Calculated properties

Crystal  System  Functional  Remark  Result
a free-standing (100) film of 6 cation layers cut from monoclinic (P21/c) Hf0.5Zr0.5O2  Hf and Zr in alternate planes, with 2 NH3 taken up on each face per 27 Å² cell  r²SCAN+rVV10  not checked against measurements  Δd_1,2/d_bulk (cation layers counted from the surface, average of both surfaces) -1.5 %; Δd_2,3/d_bulk (cation layers counted from the surface, average of both surfaces) 0.1 %; Δd_3,4/d_bulk (cation layers counted from the surface, average of both surfaces) -0.4 %
a free-standing (110) film of 8 cation layers cut from monoclinic (P21/c) HfO2  with 1 × (O added as a peroxide) on each face per 38 Å² cell  r²SCAN+rVV10  not checked against measurements  Δd_1,2/d_bulk (cation layers counted from the surface, average of both surfaces) -18.2 %; Δd_2,3/d_bulk (cation layers counted from the surface, average of both surfaces) 7.2 %; Δd_3,4/d_bulk (cation layers counted from the surface, average of both surfaces) -4.2 %; Δd_4,5/d_bulk (cation layers counted from the surface, average of both surfaces) 2.4 %
substrate-free ZrO2 film 6 cation layers thick, cut parallel to the (100) plane of the antipolar Pbca crystal  indexed in a 10.1 × 5.3 × 5.1 Å basis, double-sided HF adsorption, 1 per side per 27 Å² cell  r²SCAN+rVV10  not checked against measurements  Δd_1,2/d_bulk (cation layers counted from the surface, average of both surfaces) -0.1 %; Δd_2,3/d_bulk (cation layers counted from the surface, average of both surfaces) 0.1 %; Δd_3,4/d_bulk (cation layers counted from the surface, average of both surfaces) -0.1 %
a free-standing (11-20) film of 6 cation layers cut from α (corundum, R-3c) Al2O3  indexed on a 4.8 × 4.8 × 13.0 Å cell, with 5 H2O taken up on each face per 36 Å² cell  r²SCAN+rVV10  not checked against measurements  Δd_1,2/d_bulk (cation layers counted from the surface, average of both surfaces) 0.4 %; Δd_2,3/d_bulk (cation layers counted from the surface, average of both surfaces) -0.2 %; Δd_3,4/d_bulk (cation layers counted from the surface, average of both surfaces) -0.1 %
a free-standing (101) film of 2 cation layers cut from rutile (P42/mnm) TiO2  bare  r²SCAN+rVV10  this method missed its lab check  Δd_1,2/d_bulk (cation layers counted from the surface, average of both surfaces) -9.5 %
free-standing GeO2(001) (α-PbO2-type parent phase, Pbcn, No. 60, thickness of 6 cation layers)  indices based on a 4.3 × 5.3 × 4.8 Å unit cell, bare surfaces  r²SCAN+rVV10  this method missed its lab check  Δd_1,2/d_bulk (cation layers counted from the surface, average of both surfaces) 1.9 %; Δd_2,3/d_bulk (cation layers counted from the surface, average of both surfaces) 0.7 %; Δd_3,4/d_bulk (cation layers counted from the surface, average of both surfaces) -0.3 %
a free-standing (100) film of 3 cation layers cut from body-centred tetragonal (P42/mnm) GaN  indexed on a 5.5 × 5.5 × 3.2 Å cell, bare  r²SCAN+rVV10  this method missed its lab check  Δd_1,2/d_bulk (cation layers counted from the surface, average of both surfaces) -5.3 %
free-standing (0001) film of 6 cation layers cut from layered hexagonal (P63/mmc) AlN  indices based on a 3.3 × 3.3 × 4.1 Å unit cell, bare surfaces  r²SCAN+rVV10  this method missed its lab check  Δd_1,2/d_bulk (cation layers counted from the surface, average of both surfaces) -2.9 %; Δd_2,3/d_bulk (cation layers counted from the surface, average of both surfaces) 0.6 %; Δd_3,4/d_bulk (cation layers counted from the surface, average of both surfaces) -0.1 %
unsupported (100) nanosheet of 8 cation layers taken from cubic rock-salt MgO (Fm-3m)  2×2 slab model with a 35 Å² cross section, 2 NH3 added to each of its two faces  r²SCAN+rVV10  not checked against measurements  Δd_1,2/d_bulk (cation layers counted from the surface, average of both surfaces) -0.6 %; Δd_2,3/d_bulk (cation layers counted from the surface, average of both surfaces) 0.3 %; Δd_3,4/d_bulk (cation layers counted from the surface, average of both surfaces) 0.0 %; Δd_4,5/d_bulk (cation layers counted from the surface, average of both surfaces) 0.1 %